An F atom (bonded to Ti, and to Ru of the surface; F-Ti 1.93 Å, F-surface Ru 2.19 Å; one of 2 alike) of intact adsorbed TiF4 on bare Ru(0001) (coverage 0.99 per nm²) was studied in RPBE ΔSCF on r²SCAN+rVV10 geometries (remark: not checked against measurements), where its core-level F 1s binding-energy shift (relative to F bonded to Ti in gaseous TiF4, after adding the adsorbate-free surface's work function) equals -4.08 eV. A defect pair of fluorine substituting for oxygen and calcium substituting for hafnium in baddeleyite-type HfO₂ (charge -1, on the O site with 3 Hf at 2.04 to 2.14 Å, atom: F with 2 Hf at 2.09 to 2.21 Å, 1 Ca at 2.24 Å and 2 O at 2.47 to 2.62 Å, part of the defect) was studied in PBEsol ΔSCF on r²SCAN geometries (remark: such values missed their lab check, which had only other elements), where its core-level F 1s binding-energy shift (relative to F on O's site at charge +1) equals -0.77 eV. Within r²SCAN ΔSCF on r²SCAN+rVV10 geometries, an F atom (bonded to In of the surface; accepting 2 H bonds from O) of reacted HF (split into F (on In) and H (on O)) on hydroxylated bixbyite In₂O₃(111) surface with 3.4 bridging OH groups per nm² (surface coverage 0.56 nm⁻²) (remark: not checked against measurements; other products may be lower) is found to have a core-level F 1s binding-energy shift (relative to F bonded to H in gaseous HF) of -6.49 eV, an initial-state part of the F 1s shift (relative to F bonded to H in gaseous HF) of -2.77 eV and a final-state (screening) part of the F 1s shift (relative to F bonded to H in gaseous HF) of -3.72 eV. Within r²SCAN ΔSCF on r²SCAN+rVV10 geometries, an F atom (bonded to Ti; accepting an H bond from O; one of 4 alike) of intact adsorbed TiF4 on α-quartz SiO₂(0001) with a geminal silanol density of 9.7 nm⁻² (surface coverage 0.70 nm⁻²) (remark: not checked against measurements) is found to have a core-level F 1s binding-energy shift (relative to F bonded to Ti in gaseous TiF4) of -2.56 eV, an initial-state part of the F 1s shift (relative to F bonded to Ti in gaseous TiF4) of -1.58 eV and a final-state (screening) part of the F 1s shift (relative to F bonded to Ti in gaseous TiF4) of -0.98 eV. An F atom (bonded to Zr of the surface) of reacted SiMe3F (split into C3H9Si (on O) and F (on Zr)) on pristine (1̄11) facet of m-ZrO₂ (surface coverage 0.75 nm⁻²) was studied in PBEsol ΔSCF on r²SCAN+rVV10 geometries (remark: not checked against measurements; other products may be lower), where its core-level F 1s binding-energy shift (relative to F bonded to Si in gaseous SiMe3F) equals -2.83 eV. Within PBEsol ΔSCF on r²SCAN+rVV10 geometries, an F atom (bonded to Hf; accepting an H bond from O; one of 2 alike) of intact adsorbed HfF4 on amorphous Si₂N₂O slab with 1.7 NH₂/nm², 3.4 OH/nm² and 3.4 NH/nm² on its surface (surface coverage 0.85 nm⁻²) (remark: not checked against measurements; one small patch, and a learned potential made the glass; the surface is metastable, as it has a lower form) is found to have a core-level F 1s binding-energy shift (relative to F bonded to Hf in gaseous HfF4) of -2.82 eV. Within RPBE ΔSCF on r²SCAN+rVV10 geometries, an F atom (bonded to 3 W of the surface) of reacted MoF6 (split into F5Mo (on O and W) and F (on W)) on W(110), with half a layer of O in threefold hollows (2×1) (coverage 0.88 per nm²) (remark: not checked against measurements; other products may be lower) is found to have a core-level F 1s binding-energy shift (relative to F bonded to Mo in gaseous MoF6, after adding the adsorbate-free surface's work function) of -3.29 eV. An F atom (in F3Si; bonded to Si, and to Ga of the surface) of reacted SiF4 (split into F3Si (on Ga and O) and F (on Ga)) on clean β-Ga₂O₃(010) slab (surface coverage 0.73 nm⁻²) was studied in r²SCAN ΔSCF on r²SCAN+rVV10 geometries (remark: not checked against measurements; the surface is metastable, as it has a lower form; other products may be lower), where its core-level F 1s binding-energy shift (relative to F bonded to Si in gaseous SiF4) equals -0.69 eV, its initial-state part of the F 1s shift (relative to F bonded to Si in gaseous SiF4) equals 1.26 eV and its final-state (screening) part of the F 1s shift (relative to F bonded to Si in gaseous SiF4) equals -1.95 eV. Within PBEsol ΔSCF on r²SCAN+rVV10 geometries, an F atom (bonded to Si; the higher in binding energy of 2 such) of intact adsorbed SiF4 on clean β-Si₃N₄(0001) slab (surface coverage 0.67 nm⁻²) (remark: not checked against measurements; the surface is metastable, as it has a lower form; partly dissociated, with a bond stretched by over 18%; at best metastable, as a reacted form is lower) is found to have a core-level F 1s binding-energy shift (relative to F bonded to Si in gaseous SiF4) of -1.26 eV. A defect pair of interstitial fluorine and sodium substituting for calcium in cubic CaF₂ (charge 0, atom: F with 3 Ca at 2.30 to 2.32 Å, 1 Na at 2.50 Å and 1 F at 2.89 Å, 2.5 Å from the defect) was studied in PBEsol ΔSCF on r²SCAN geometries (remark: such values missed their lab check, which had only other elements), where its core-level F 1s binding-energy shift (relative to the perfect crystal) equals -0.45 eV. Within PBEsol ΔSCF on r²SCAN geometries, a defect pair of indium substituting for gallium and fluorine substituting for nitrogen in GaN (charge +2, atom: F with 3 Ga at 2.17 to 2.26 Å and 1 In at 2.27 Å, part of the defect) (remark: such values missed their lab check, which had only other elements) is found to have a core-level F 1s binding-energy shift (relative to F on N's site at charge +2) of 0.13 eV. A defect pair of yttrium substituting for hafnium and fluorine substituting for oxygen in ordered Hf₀.₅Zr₀.₅O₂ (Pc) (polar orthorhombic phase, Hf and Zr in alternate (001) planes, charge -2, on the O site with 2 Zr at 2.04 to 2.16 Å and 1 Hf at 2.13 Å, atom: F with 2 Zr at 2.18 to 2.19 Å, 1 Y at 2.35 Å and 4 O at 2.51 to 2.66 Å, part of the defect) was studied in r²SCAN ΔSCF (remark: such values missed their lab check, which had only other elements), where its core-level F 1s binding-energy shift (relative to F on O's site at charge +1) equals -0.70 eV, its initial-state part of the F 1s shift (relative to F on O's site at charge +1) equals -0.68 eV and its final-state (screening) part of the F 1s shift (relative to F on O's site at charge +1) equals -0.02 eV. An F atom (bonded to 2 Zn of the surface) of reacted ClF3 (split into ClF2 (on In and O) and F (on Zn)) on bare amorphous InGaZnO4 (coverage 0.86 per nm²) was studied in r²SCAN ΔSCF on r²SCAN+rVV10 geometries (remark: not checked against measurements; one small patch, and a learned potential made the glass; other products may be lower), where its core-level F 1s binding-energy shift (relative to F bonded to Cl in gaseous ClF3, a mean over 3 such atoms) equals -3.35 eV, its initial-state part of the F 1s shift (relative to F bonded to Cl in gaseous ClF3, a mean over 3 such atoms) equals -2.16 eV and its final-state (screening) part of the F 1s shift (relative to F bonded to Cl in gaseous ClF3, a mean over 3 such atoms) equals -1.19 eV. An F atom (bonded to C, and to Ta of the surface) of intact adsorbed CHF3 on distorted form of the adsorbate-free c-TaN(100) surface (surface coverage 0.65 nm⁻²) was studied in RPBE ΔSCF on r²SCAN+rVV10 geometries (remark: not checked against measurements; the thin slab distorts; the surface is metastable, as it has a lower form; the slab is probably too thin, so it may be 0.4 eV off), where its core-level F 1s binding-energy shift (relative to F bonded to C in gaseous CHF3, after adding the adsorbate-free surface's work function) equals -2.23 eV. An F atom (in BF2; bonded to B, and to Al of the surface) of reacted BF3 (split into BF2 (on Al and N) and F (on Al)) on clean (101̄0)-oriented AlN surface (surface coverage 1.08 nm⁻²) was studied in r²SCAN ΔSCF on r²SCAN+rVV10 geometries (remark: not checked against measurements; other products may be lower), where its core-level F 1s binding-energy shift (relative to F bonded to B in gaseous BF3) equals -1.50 eV, its initial-state part of the F 1s shift (relative to F bonded to B in gaseous BF3) equals 0.90 eV and its final-state (screening) part of the F 1s shift (relative to F bonded to B in gaseous BF3) equals -2.40 eV. An F atom (in F5Mo; bonded to Mo; one of 3 alike) of reacted MoF6 (split into F5MoO (with O from the slab, on Zn) and F (on Zn)) on fluorinated wurtzite ZnO(10-10), with 11.9 F per nm² (coverage 0.75 per nm²) was studied in r²SCAN ΔSCF on r²SCAN+rVV10 geometries (remark: not checked against measurements; the surface is metastable, as it has a lower form; other products may be lower; less sure, as electrons probably drifted into a level that the hole pulls down), where its core-level F 1s binding-energy shift (relative to F bonded to Mo in gaseous MoF6) equals -1.22 eV and its final-state (screening) part of the F 1s shift (relative to F bonded to Mo in gaseous MoF6) equals -1.21 eV.